Simulation summary

At the r²SCAN-D4/SMD//B3LYP-D4 level, the Si(SiH3)3-SiH3 silicon model cluster with its Si-Si bond oxidized by H2O2 + F⁻ in aqueous solution (3 extra explicit H2O, preassociated etchant at 1 mol/L, multistep oxidation) (remark: this method missed its lab check; the change with temperature is unreliable) shows a log10 of the per-bond transition state theory rate in s⁻¹ at 80 °C with 1 M preformed etchant complex of 1.5.
At the ωB97M-V/C-PCM//B3LYP-D4 level, aqueous Si–N bond cleavage in Si(NH2)2(OH)-NH2 (Si3N4 cluster model) by H2O with the assistance of NH3 (adduct-free direct pathway, 1 M etchant, 3 added explicit waters) (remark: this method missed its lab check; the change with temperature is unreliable; ωB97M-V's Si-N barriers are far below those from measured etch rates) shows a log10 of the per-bond transition state theory rate in s⁻¹ at 80 °C in 1 M etchant of 0.7.
At the r²SCAN-D4/SMD//B3LYP-D4 level, Si-N bond scission by aqueous HF in Si(OH)3-NH2 (a model cluster for Si3N4) (6 additional explicit water molecules, 1 M etchant, associative mechanism) (remark: this method missed its lab check; the change with temperature is unreliable; ωB97M-V's Si-N barriers are far below those from measured etch rates) shows a log10 of the per-bond transition state theory rate in s⁻¹ at 80 °C in 1 M etchant of 8.1.
According to ωB97M-V/C-PCM//B3LYP-D4, the SiH(OSiH3)2-SiH3 cluster model of Si native oxide with its Si-Si bond oxidized by H2O2 and HF in aqueous solution (3 additional explicit water molecules, 1 M preassociated etchant, single-step oxidation) (remark: this method missed its lab check; the change with temperature is unreliable) has a log10 of the per-bond transition state theory rate in s⁻¹ at 80 °C with 1 M preformed etchant complex of -7.0.
At the r²SCAN-D4/SMD//B3LYP-D4 level, the aqueous cleavage of the Si-O bond of Si(CH3)(OH)2-OSiH3 (a cluster model of a low-k organosilicate) by H3PO4 with H3O⁺ (3 further explicit waters, etchant at 1 mol/L, its parts already together, associative path) (remark: this method missed its lab check; the change with temperature is unreliable) shows a log10 of the per-bond transition state theory rate in s⁻¹ at 80 °C with 1 M preformed etchant complex of -0.3 and a log10 of the per-bond transition state theory rate in s⁻¹ at 160 °C with 1 M preformed etchant complex of 0.0.
At the PBE0-D3(BJ)/SMD//B3LYP-D4 level, the aqueous oxidation of the Ge-Ge bond of Ge(OH)2-Ge on an edge of a ten-atom cage cut from germanium and capped with H, as on a (100) face (a cluster model of germanium) by peracetic acid (3 additional explicit water molecules, 1 M etchant, stepwise oxidation) (remark: this method missed its lab check; the change with temperature is unreliable; B3LYP-D4 and ωB97M-V disagree, so the saddle may be misplaced; ωB97M-V's barriers for Ge and SiGe are far above those from measured etch rates) shows a log10 of the per-bond transition state theory rate in s⁻¹ at 80 °C in 1 M etchant of -1.0.
At the r²SCAN-D4/SMD//B3LYP-D4 level, W–N bond cleavage in WO2(OH)-NHWO2OH (a cluster model of an oxidized tungsten nitride surface) by OH⁻ in aqueous solution (3 extra explicit H2O, [etchant] = 1 M, hydrolysis pathway) (remark: this method missed its lab check; the change with temperature is unreliable; the metal has fewer neighbors than in many solids, so may react far more easily than its film; the metal may hold too few waters; ωB97M-V's barriers on metals are below measured ones; forms with a further bridge, which can be much lower, were left out) shows a log10 of the per-bond transition state theory rate in s⁻¹ at 80 °C in 1 M etchant of 11.4.
According to LC-ωPBE-D3(BJ)/SMD//B3LYP-D4, the rupture of the Si–N linkage of Si(NH2)2(OH)–NHSiH3 (a molecular model of silicon nitride) on reaction with the F⁻ ion in water (4 additional explicit water molecules, 1 M etchant, associative mechanism) (remark: this method missed its lab check; the change with temperature is unreliable; ωB97M-V's Si-N barriers are far below those from measured etch rates) has a log10 of the per-bond transition state theory rate in s⁻¹ at 80 °C in 1 M etchant of 1.5.
At the LC-ωPBE-D3(BJ)/SMD//B3LYP-D4 level, OH⁻ attack on a ScCl2(H2O)-NHSc(OH)2(H2O) cluster representing ScN with Sc–N bond rupture in aqueous medium (3 extra explicit H2O, [etchant] = 1 M, hydrolysis pathway) (remark: this method missed its lab check; the change with temperature is unreliable; the metal has fewer neighbors than in many solids, so may react far more easily than its film; the metal may hold too few waters; ωB97M-V's barriers on metals are below measured ones; forms with a further bridge, which can be much lower, were left out) shows a log10 of the per-bond transition state theory rate in s⁻¹ at 80 °C in 1 M etchant of 4.9.
At the ωB97M-V/C-PCM//B3LYP-D4 level, the aqueous cleavage of the Hf-O bond of Hf(OH)3-OAl(OH)2(H2O) (a cluster model of doped or mixed HfO2) by H3PO4 (3 additional explicit H₂O, etchant at 1 mol L⁻¹, path starting with binding of the new group at the metal center) (remark: this method missed its lab check; the change with temperature is unreliable; the metal has fewer neighbors than in many solids, so may react far more easily than its film; the metal may hold too few waters; ωB97M-V's barriers on metals are below measured ones; forms with a further bridge, which can be much lower, were left out) shows a log10 of the per-bond transition state theory rate in s⁻¹ at 80 °C in 1 M etchant of 5.9 and a log10 of the per-bond transition state theory rate in s⁻¹ at 160 °C in 1 M etchant of 7.1.
At the ωB97M-V/C-PCM//B3LYP-D4 level, HF2⁻ attack on a VO(OH)2-OVO(OH)2 cluster representing V2O5 with V–O bond rupture in aqueous medium (3 additional explicit H₂O, etchant at 1 mol L⁻¹, path starting with binding of the new group at the metal center) (remark: this method missed its lab check; the change with temperature is unreliable; the metal has fewer neighbors than in many solids, so may react far more easily than its film; the metal may hold too few waters; ωB97M-V's barriers on metals are below measured ones; forms with a further bridge, which can be much lower, were left out) shows a log10 of the per-bond transition state theory rate in s⁻¹ at 80 °C in 1 M etchant of 6.7.
At the ωB97M-V/C-PCM//B3LYP-D4 level, Si–C bond cleavage in the SiC or SiCO cluster model SiF3-C(SiH3)3 by HF2⁻ in aqueous solution (3 additional explicit water molecules, 1 M etchant, associative mechanism) (remark: this method missed its lab check; the change with temperature is unreliable; rough, as its top isn't a saddle) shows a log10 of the per-bond transition state theory rate in s⁻¹ at 80 °C in 1 M etchant of -2.9.
At the ωB97M-V/C-PCM//B3LYP-D4 level, Zr–O bond cleavage in ZrF3-OZr(OH)3 (a cluster model of ZrO2) by H3PO4 in aqueous solution (3 additional explicit H₂O, etchant at 1 mol L⁻¹, path starting with binding of the new group at the metal center) (remark: this method missed its lab check; the change with temperature is unreliable; the metal has fewer neighbors than in many solids, so may react far more easily than its film; the metal may hold too few waters; ωB97M-V's barriers on metals are below measured ones; forms with a further bridge, which can be much lower, were left out) shows a log10 of the per-bond transition state theory rate in s⁻¹ at 80 °C in 1 M etchant of 4.5 and a log10 of the per-bond transition state theory rate in s⁻¹ at 160 °C in 1 M etchant of 6.0.
At the PBE0-D3(BJ)/SMD//B3LYP-D4 level, the aqueous-phase reaction in which H2O2 oxidizes the Si-H bond of a SiH(GeH3)(OH)-H cluster used to model SiGe (3 additional explicit water molecules, 1 M etchant, stepwise oxidation) (remark: this method missed its lab check; the change with temperature is unreliable) shows a log10 of the per-bond transition state theory rate in s⁻¹ at 80 °C in 1 M etchant of -4.6.
According to PBE0-D3(BJ)/SMD//B3LYP-D4, the aqueous-phase reaction of H2O with GeH2(GeH3)-GeH3 (Ge cluster model) that breaks the Ge-Ge bond (no explicit water beyond the model, etchant concentration 1 mol·L⁻¹, direct mechanism, no adduct formed) (remark: this method missed its lab check; the change with temperature is unreliable; ωB97M-V's barriers for Ge and SiGe are far above those from measured etch rates) has a log10 of the Eyring rate constant per bond (s⁻¹) in pure water at 80 °C of -16.8 and a log10 of the Eyring rate constant per bond (s⁻¹) in pure water at 160 °C of -12.0.
According to ωB97M-V/C-PCM//B3LYP-D4, the aqueous silicon oxynitride etch step in which water breaks the Si-O bond of the model cluster Si(NH2)3-OSiH3 with the help of NH3 (3 additional explicit water molecules, 1 M etchant, associative mechanism) (remark: this method missed its lab check; the change with temperature is unreliable; probably overstates the barrier, as another protonated group would leave first) has a log10 of the per-bond transition state theory rate in s⁻¹ at 80 °C in 1 M etchant of -0.1.
According to ωB97M-V/C-PCM//B3LYP-D4, HO2⁻-mediated oxidation of the Si-Si bond of Si(OH)3-Si(SiH3)2GeH3 (cluster model for SiGe) in water (3 additional explicit water molecules, 1 M etchant, stepwise oxidation) (remark: this method missed its lab check; the change with temperature is unreliable) has a log10 of the per-bond transition state theory rate in s⁻¹ at 80 °C in 1 M etchant of 7.5.
According to PBE0-D3(BJ)/SMD//B3LYP-D4, aqueous-phase oxidation of the Ge-Ge bond of GeH(GeH3)2-GeH3 (Ge cluster model) by PAA + HF (3 additional explicit water molecules, 1 M preassociated etchant, single-step oxidation) (remark: this method missed its lab check; the change with temperature is unreliable; B3LYP-D4 and ωB97M-V disagree, so the saddle may be misplaced; ωB97M-V's barriers for Ge and SiGe are far above those from measured etch rates) has a log10 of the per-bond transition state theory rate in s⁻¹ at 80 °C with 1 M preformed etchant complex of -7.1.
According to ωB97M-V/C-PCM//B3LYP-D4, Si(OSiH3)(OH)2–OSiH3 + H2O (aqueous Si–O cleavage, SiO2 cluster model) (cluster-continuum, 1 added explicit waters, pure H2O, addition–elimination via an adduct) (remark: this method missed its lab check; the change with temperature is unreliable) has a log10 of the Eyring rate constant per bond (s⁻¹) in pure water at 80 °C of -5.3 and a log10 of the Eyring rate constant per bond (s⁻¹) in pure water at 160 °C of -3.7.
At the LC-ωPBE-D3(BJ)/SMD//B3LYP-D4 level, aqueous-phase Si–O bond breaking by OH⁻ in the Si(OH)3-OC2H5 cluster modelling deposited SiO2 (3 additional explicit water molecules, 1 M etchant, associative mechanism) (remark: this method missed its lab check; the change with temperature is unreliable) shows a log10 of the per-bond transition state theory rate in s⁻¹ at 80 °C in 1 M etchant of 3.8.
According to r²SCAN-D4/SMD//B3LYP-D4, Si–O bond cleavage in SiH(CH3)2-OSiH3 (silylated oxide or low-k film cluster model) by OH⁻ in aqueous solution (3 additional explicit water molecules, 1 M etchant, associative mechanism) (remark: this method missed its lab check; the change with temperature is unreliable) has a log10 of the per-bond transition state theory rate in s⁻¹ at 80 °C in 1 M etchant of 3.4.
At the ωB97M-V/C-PCM//B3LYP-D4 level, the aqueous cleavage of the Si-C bond of Si(OH)3-CH3 (a cluster model of a low-k organosilicate) by acid hydrolysis with H3O⁺ (4 further explicit waters, etchant at 1 mol/L, dissociative path) (remark: this method missed its lab check; the change with temperature is unreliable; a structure keeps a stray imaginary mode; probably too high, as the hydronium must stay beside the bond) shows a log10 of the per-bond transition state theory rate in s⁻¹ at 80 °C in 1 M etchant of -13.0 and a log10 of the per-bond transition state theory rate in s⁻¹ at 160 °C in 1 M etchant of -9.8.
At the r²SCAN-D4/SMD//B3LYP-D4 level, the Si–O bond cleavage of SiH(CH3)2–OSiH3 by HF in aqueous solution (cluster model of a silylated oxide or low-k dielectric film) (3 additional explicit water molecules, 1 M etchant, associative mechanism) (remark: this method missed its lab check; the change with temperature is unreliable) shows a log10 of the per-bond transition state theory rate in s⁻¹ at 80 °C in 1 M etchant of -0.1.
At the r²SCAN-D4/SMD//B3LYP-D4 level, the aqueous oxidation of the Si-H bond of Si-H at a corner of a ten-atom cage cut from silicon and capped with H, as on a (111) face (a cluster model of silicon) by peracetic acid with HF (3 additional explicit water molecules, 1 M preassociated etchant, single-step oxidation) (remark: this method missed its lab check; the change with temperature is unreliable; another saddle is lower in this method) shows a log10 of the per-bond transition state theory rate in s⁻¹ at 80 °C with 1 M preformed etchant complex of -1.2.
At the ωB97M-V/C-PCM//B3LYP-D4 level, Si–N bond cleavage by aqueous HF2⁻ in the silicon nitride cluster model SiF3-NHSiF3 (3 additional explicit water molecules, 1 M etchant, associative mechanism) (remark: this method missed its lab check; the change with temperature is unreliable; ωB97M-V's Si-N barriers are far below those from measured etch rates) shows a log10 of the per-bond transition state theory rate in s⁻¹ at 80 °C in 1 M etchant of 7.2.
At the r²SCAN-D4/SMD//B3LYP-D4 level, the aqueous cleavage of the Si-O bond of Si(CH3)(OH)2-OSiH3 (a cluster model of a low-k organosilicate) by water (helped by F⁻) (3 additional explicit water molecules, 1 M etchant, associative mechanism) (remark: this method missed its lab check; the change with temperature is unreliable) shows a log10 of the per-bond transition state theory rate in s⁻¹ at 80 °C in 1 M etchant of -0.5.
At the r²SCAN-D4/SMD//B3LYP-D4 level, breaking of the zirconium-oxygen (Zr-O) bond of the ZrO2 model cluster Zr(OH)3-OZr(OH)3 by ethanedioic acid in water (3 additional explicit H₂O, etchant at 1 mol L⁻¹, path starting with binding of the new group at the metal center) (remark: this method missed its lab check; the change with temperature is unreliable; the metal has fewer neighbors than in many solids, so may react far more easily than its film; the metal may hold too few waters; ωB97M-V's barriers on metals are below measured ones; forms with a further bridge, which can be much lower, were left out) shows a log10 of the per-bond transition state theory rate in s⁻¹ at 80 °C in 1 M etchant of 5.7.
At the r²SCAN-D4/SMD//B3LYP-D4 level, the aqueous-phase H3O⁺-promoted hydrolysis of the Si–O linkage in Si(OH)3-OH (2 additional explicit water molecules, 1 M etchant, associative mechanism) (remark: this method missed its lab check; the change with temperature is unreliable; probably too high, as the hydronium must stay beside the bond) shows a log10 of the per-bond transition state theory rate in s⁻¹ at 80 °C in 1 M etchant of 3.4 and a log10 of the per-bond transition state theory rate in s⁻¹ at 160 °C in 1 M etchant of 3.7.
According to ωB97M-V/C-PCM//B3LYP-D4, the reaction of the F⁻ anion with SnF3–OSn(OH)3 (model compound for SnO2) that cleaves the Sn–O linkage in water (3 additional explicit H₂O, etchant at 1 mol L⁻¹, path starting with binding of the new group at the metal center) (remark: this method missed its lab check; the change with temperature is unreliable; rough, as its top isn't a saddle; the metal has fewer neighbors than in many solids, so may react far more easily than its film; the metal may hold too few waters; ωB97M-V's barriers on metals are below measured ones; forms with a further bridge, which can be much lower, were left out) has a log10 of the per-bond transition state theory rate in s⁻¹ at 80 °C in 1 M etchant of -0.2.
According to LC-ωPBE-D3(BJ)/SMD//B3LYP-D4, the aqueous reaction in which H2O2 combined with NH3 oxidizes the silicon–silicon bond of SiF3-SiH3 (a molecular model of silicon) (3 extra explicit H2O, preassociated etchant at 1 mol/L, multistep oxidation) (remark: this method missed its lab check; the change with temperature is unreliable; a deeper minimum may come first, from which it would be higher) has a log10 of the per-bond transition state theory rate in s⁻¹ at 80 °C with 1 M preformed etchant complex of 4.5.
At the PBE0-D3(BJ)/SMD//B3LYP-D4 level, the aqueous cleavage of the Si-N bond of Si(OH)3-NH2 (a cluster model of silicon nitride) by NH3 (3 further explicit waters, etchant at 1 mol/L, associative path) (remark: this method missed its lab check; the change with temperature is unreliable; ωB97M-V's Si-N barriers are far below those from measured etch rates) shows a log10 of the per-bond transition state theory rate in s⁻¹ at 80 °C in 1 M etchant of 3.8.
According to r²SCAN-D4/SMD//B3LYP-D4, NH4⁺-assisted Si–N cleavage by aqueous HF2⁻ in the Si(CH2SiH3)(OH)2-NHSiH3 model of SiCN (with 3 extra water molecules treated explicitly, 1 mol L⁻¹ preassembled etchant, via an associative pathway) (remark: this method missed its lab check; the change with temperature is unreliable; ωB97M-V's Si-N barriers are far below those from measured etch rates) has a log10 of the per-bond transition state theory rate in s⁻¹ at 80 °C with 1 M preformed etchant complex of 3.5.